Simulation summary

Formula & System & Theory & EB(Mo 3d5/2) (EF = 0, calibrated to one experimental line) [eV] & Molybdenum 3d5/2 core-electron binding energy shift (ΔCEBE) from the same level in the substrate [eV] \\
\hline
pristine molybdenum (110) substrate & surface Mo atom (bonded to 10 Mo, and to O of the adsorbate; 0.1 Å above the adsorbate-free surface's top heavy atom; one of 2 alike) beside intact adsorbed EtOH, at a coverage of 0.89/nm² & RPBE ΔSCF on r2SCAN+rVV10 geometries & 227.78 & -0.12 \\